Calculated properties

Formula  Space group  Method  Reflectivity at 450 nm [%]  Reflectivity at 550 nm [%]  Reflectivity at 633 nm [%]  Reflectivity at 650 nm [%]
Mg5Rh2Pd  No. 55  r2SCAN  56  54  52  51